Calculated properties

amorphous InGaZnO_x (In/Ga/Zn molar ratio 3/1/2), In atom (bonded to 4 O; to 6 O without the defect; 2.69 Å from the defect) at an O vacancy (charge 0; the missing O was bonded to 2 In, 1 Ga and 1 Zn; nearest metals In at 1.7 Å, Ga at 1.8 Å, In at 2.7 Å, Zn at 2.7 Å and Ga at 3.6 Å); LAK on r2SCAN geometries (remark: such values missed their lab check, which had only other elements; a learned potential made the glass); C_Q (e²qQ/h) of ¹¹⁵In: -316 MHz
amorphous InGaZnO4 surface carrying 6.9 × 10¹⁴ OH/cm², band of the Ga-O stretch of OH bonded to Ga and Ti (one mode per cell) at the reacting site after the step O-H* + TiCl4 → O-TiCl3* + HCl, 1.2 nm² supercell; rev-vdW-DF2 (remark: one small patch, and a learned potential made the glass; the product may have lower forms); mean length of the bonds involved in the stretch: 1.961 Å
amorphous InGaZnO_x (In/Ga/Zn molar ratio 2/1/3), O atom (of a hydroxyl; neighbours Ga at 2.04 Å (which has 5 O), Zn at 2.17 Å (6 O), In at 2.36 Å (5 O); H at 0.972 Å; 0.97 Å from the defect) at interstitial H (charge +1; as a hydroxyl; nearest metals Ga at 2.5 Å, In at 2.5 Å, Ga at 2.8 Å, Zn at 2.9 Å and In at 2.9 Å); LAK ΔSCF on r2SCAN geometries (remark: a learned potential made the glass; without the cell's charged background, about 0.2 eV higher per unit of positive charge); O 1s XPS binding energy shift vs. the mean over O atoms in the defect-free film: 1.74 eV
gas-phase dissociative electron attachment e⁻ + HNsBu2 → NsBu2 + H⁻, parent molecule: di-sec-butylamine; CCSD(T)//ωB97X-D3(BJ) (remark: not checked against measurements); thermochemical threshold at 0 K: 3.20 eV
zincblende GaAs (F-43m), defect pair of an As-on-Ga antisite and an interstitial H atom, charge state -1, C_3v symmetry; RPBE at r2SCAN's lattice; defect bond length d_H-As from a single-k-point calculation in the 64-site supercell: 1.603 Å
amorphous In-Ga oxide (In:Ga = 1:2), O atom (bonded to 3 Ga; 3.47 Å from the defect) at an O vacancy holding one H (charge +1; as H on metal; the missing O was bonded to 1 In and 3 Ga; nearest metals Ga at 1.9 Å, Ga at 1.9 Å, Ga at 2.4 Å, In at 2.7 Å and Ga at 3.2 Å); HSE06 on r2SCAN geometries (remark: such values missed their lab check; a learned potential made the glass); ¹⁷O NMR quadrupolar coupling parameter C_Q: 6.32 MHz
α-cristobalite SiO2(101) with 4.9 NH2 per nm², etch step (*O)2SiF2 + HF(g) + H2O(g) → (*O)SiF3 + *OH + H2O(g) (HF breaking the Si-O back bond, with H2O as the proton's relay; once the site has reacted with 1 HF), 1.63 nm² supercell; HSE06-D3(BJ)//r2SCAN+rVV10 with a ωB97M-V cluster correction (remark: not checked against measurements; a better way to the gas may need less; the surface is metastable, as it has a lower form); energy required to desorb the volatile reaction product: 0.60 eV
added W atom in a-Ta2N, geometry-optimized from the largest cavities, site average; PBEsol on r2SCAN geometries (remark: not checked against measurements; a learned potential made the glass; the glass settled further at some sites; an estimate, as the glass settled further at some sites); insertion energy relative to bulk W: 0.45 eV
AlN(0001) with 75% of a monolayer of F, counted per top Al atom, recoil ejection of F from the surface, F knocked outward at 0° to the surface normal, starting 0.49 Å below the highest atom, 2 F-Al bonds to the substrate, 1.00 nm² supercell at 0 K; r2SCAN molecular dynamics (remark: not checked against measurements; the fragment may still share charge with the slab where its flight was stopped); threshold recoil energy Eth: 7.86 eV; recoil threshold in units of the frozen-atom removal energy: 1.10
wurtzite ZnO, defect pair of a N dopant on an O site and a vacant Zn site, μ_tot(q = 0) = 1 μB, μ_tot(q = -1) = 2 μB, q = 0 in a metastable atomic configuration; r2SCAN meta-GGA (remark: one charge is never the lowest (negative U); may be a broken-symmetry spin state); generalised configuration coordinate offset ΔQ between the 0 and -1 charge states: 0.72 amu^½ Å; ΔR_max between charge states 0 and -1: 0.04 Å
C (Fd-3m), substitutional Bi impurity, uncharged, spin moment 1 μB per defect, 1e20 defects per cm³, 300 K, single-mode relaxation time approximation; PBEsol (partly with r2SCAN force constants) + T-matrix and Boltzmann transport (remark: the same calculation in r2SCAN missed its lab check; leaves out scattering by the defect's spin or reorientation; from a small supercell, whose images affect the defect strongly); phonon frequency f_50 at 50% of the accumulated κph: 13 THz; MFP at the 50% point of the phonon thermal conductivity accumulation function: 98 nm
gaseous BH2(NCO), name: (isocyanato)borane; binary-encounter-Bethe (BEB) theory on G0W0 levels//ωB97X-D3(BJ) (remark: not checked against measurements); ionization rate constant Kiz for Maxwellian electrons at Te = 2 eV: 7.5e-17 m³/s; ionization rate constant Kiz for Maxwellian electrons at Te = 3 eV: 8e-16 m³/s; ionization rate constant Kiz for Maxwellian electrons at Te = 5 eV: 6.6e-15 m³/s; ionization rate constant Kiz for Maxwellian electrons at Te = 10 eV: 4.1e-14 m³/s